{"formula": "4H-SiC", "sg": "P63mc, No. 186", "case": "Fe_Si, Si_h site, net magnetic moment 4 μB when the charge is 0 and 5 μB when it is -1", "xc": "DD-r2SCAN", "remark": "such values missed their lab check", "vertical emission energy for recombination of a conduction band electron with the defect in charge state 0 [eV]": 2.17, "vertical photoionisation energy for electron release from charge state -1 [eV]": 2.75, "vertical emission energy for radiative capture of a hole by the defect in charge state -1 [eV]": 0.75, "E_opt (vertical), hole photoionization to the valence band from charge 0 [eV]": 1.33}
{"formula": "a-In-Ga-O (cation ratio In:Ga = 1:2)", "case": "Ga atom (neighbours O at 1.87, 1.88 and 1.95 Å; H at 2.19 Å; nearest metal Ga at 2.72 Å; 1.77 Å from the defect) with the most spin in its sphere at an O vacancy holding one H (charge 0; as H on metal; the missing O was bonded to 2 In and 2 Ga; nearest metals Ga at 1.8 Å, In at 2.0 Å, In at 2.3 Å, Ga at 2.5 Å and Ga at 3.7 Å)", "xc": "HSE06 on r2SCAN geometries", "remark": "a learned potential made the glass; it may ionize in a larger cell; this form is never the stable one in HSE06", "l = 0 component of the spin population in the atom's PAW augmentation sphere [electrons]": 0.197, "l = 1 projected spin population in the atom's PAW augmentation sphere [electrons]": 0.121, "d component of the site-projected spin magnetisation (PAW sphere) [electrons]": 0.005}
{"formula": "bare InP(110)", "case": "etch step *InBr + Br2(g) → *InBr-Br + Br (on 1 P), where Br is shared with In (Br2 splitting its Br-Br bond; once the site has reacted with 1 Br2), 1.47 nm² cell", "xc": "r2SCAN+rVV10", "length of the In–Br bond formed in the reaction, in the product geometry [Å]": 2.68}
{"formula": "zinc-blende ZnS", "sg": "F-43m, No. 216", "case": "P_i", "xc": "G₀W₀@r2SCAN + r2SCAN relaxation energies", "remark": "a lower state may be missing; an unsure finite-size correction; a charge may not be stable; the host's gap may be too narrow; not converged with the cell's size; not checked against measurements", "(2+/3+) triple donor level above the valence band [eV]": 0.76}
{"formula": "diffusion of the pair of substitutional P and a vacancy on Si sites in bulk MnP-type NiSi", "xc": "PBEsol", "remark": "not checked against measurements", "migration energy barrier [eV]": 1.58}
{"formula": "gas-phase dissociative ionization e⁻ + Mg(OH)(dmap) → Mg(dmap)⁺ + OH + 2 e⁻", "case": "dmap: 1-dimethylamino-2-propoxo", "xc": "B2GP-PLYP-D3(BJ)//ωB97X-D3(BJ)", "remark": "not checked against measurements", "thermochemical threshold at 0 K [eV]": 10.75}
{"formula": "HfO2 on In3GaZn2O8 (both amorphous)", "case": "O atom (bonded to 2 Hf at 2.08 to 2.10 Å and 1 In at 2.13 Å; 1.9 Å from the defect's centre; 0.9 Å into the amorphous HfO2 from the interface) at an O vacancy (charge +2; 0.7 Å into the amorphous In3GaZn2O8 from the interface) in a stack", "xc": "r2SCAN ΔSCF on HSE06 geometries", "remark": "atoms' shifts narrowly missed their lab check; one small model of the interface", "O 1s core-level shift relative to the same atom in the defect-free structure [eV]": 0.71}
{"formula": "Si0.5Ge0.5(100)-(2×1) with the dangling bond of every dimer atom saturated by one H", "case": "C atom (in C2H5Zn; bonded to 3 H and C) of the adsorbed product of the step Si-H* + ZnEt2 → Si-ZnEt* + C2H6, coverage = 0.82/nm2", "xc": "HSE06 ΔSCF on r2SCAN+rVV10 geometries", "remark": "its lab check passed, but had no case like this; one random arrangement of the alloy; the product may have lower forms", "C 1s core-level binding energy (CLBE, from the surface's pre-adsorption vacuum level, aligned to one measured peak) [eV]": 289.25}
{"formula": "ZrN", "sg": "Fm-3m, No. 225", "case": "(110) equi-biaxial tensile straining with free Poisson relaxation perpendicular to the plane", "xc": "PBEsol", "remark": "past the first instability in r2SCAN", "true stress averaged over the two in-plane directions at ε_biax = 22% [GPa]": 51.8, "true stress averaged over the two in-plane directions at ε_biax = 24% [GPa]": 52.1, "true stress averaged over the two in-plane directions at ε_biax = 26% [GPa]": 51.9, "true stress averaged over the two in-plane directions at ε_biax = 28% [GPa]": 50.9}
{"formula": "m-ZrO2", "case": "N_O–Sc_Zr complex, charge +1, spin 1/2, on the O site with 3 Zr at a mean 2.09 Å, about C1 symmetry, nucleus: O with 1 N at 1.38 Å, 1 Sc at 2.27 Å and 2 Zr at 2.28 Å, 1.38 Å from the atom with the most spin", "xc": "HSE06", "isotropic ¹⁷O HFCC [MHz]": -12.1, "¹⁷O dipolar hyperfine coupling T (A∥ = a_iso + 2T) [MHz]": -21.9, "e²qQ/h for ¹⁷O [MHz]": -11.6, "EFG asymmetry parameter η": 0.55, "net spin within the atom's Voronoi cell [electrons]": 0.119, "local s-channel spin population (PAW-sphere projection) [electrons]": 0.002}
{"formula": "single Cu_ad on Cu-substituted Al(111) (top-layer Cu atomic fraction 0.25)", "xc": "r2SCAN+rVV10", "remark": "not checked against measurements; the adatom is partly embedded, or the surface buckles under it; the added element's arrangement is assumed", "hopping barrier along the easiest diffusion direction [eV]": 0.831, "exchange diffusion barrier with a surface atom [eV]": 0.326}
{"formula": "amorphous In-Zn oxide (In:Zn = 1:2)", "case": "In atom (bonded to 5 O; 3.28 Å from the defect) at interstitial H (charge +1; as a hydroxyl; nearest metals Zn at 2.4 Å, Zn at 2.5 Å, Zn at 2.6 Å, In at 2.7 Å and Zn at 3.0 Å)", "xc": "HSE06 on r2SCAN geometries", "remark": "such values missed their lab check, which had only other elements; a learned potential made the glass; the sign means little, as η is near 1", "¹¹⁵In NQCC (C_Q) [MHz]": -177}
{"formula": "wurtzite AlN", "sg": "P63mc", "case": "Sc on Al's site next to interstitial H, charge 0, spin 1/2, about Cs symmetry, nucleus: N with 4 Al at 1.89 to 1.93 Å and 1 H at 2.09 Å, 2.09 Å from the atom with the most spin, mean of 2 alike", "xc": "HSE06", "remark": "this charge is never the stable one", "local p-channel spin population (PAW-sphere projection) [electrons]": 0.048}
{"formula": "cubic Y2O3", "case": "Fe_Y, Y site surrounded by 6 O atoms averaging 2.28 Å away, m_tot(q = +2) = 3 μB, m_tot(q = +1) = 4 μB", "xc": "DD-r2SCAN", "remark": "such values missed their lab check", "spectral width of the emission at T = 0 K (e⁻ capture, initial q = +2) [eV]": 0.61}
{"formula": "Rh", "sg": "Fm-3m, No. 225", "case": "randomly distributed substitutional I on Rh sites, concentration of 2.9 per 100 host sites", "xc": "PBEsol", "minimum I–I nearest-neighbor distance [Å]": 3.13, "d_min(I–Rh) [Å]": 2.55, "minimum Rh–Rh nearest-neighbor distance [Å]": 2.60}
{"formula": "bare GeO2 rutile (110)", "case": "etch step F2(g) → F (on 1 Ge) + F (on 1 O) (F2 breaking its F-F bond), computational cell spanning 1.07 nm² in the surface plane", "xc": "RPBE//r2SCAN+rVV10", "remark": "not checked against measurements; sensitive to the slab's thickness", "energy change on adsorption of the intact reactant (negative if bound) [eV]": 0.16, "energy of reaction (infinitely separated reactants to product) [eV]": -1.61}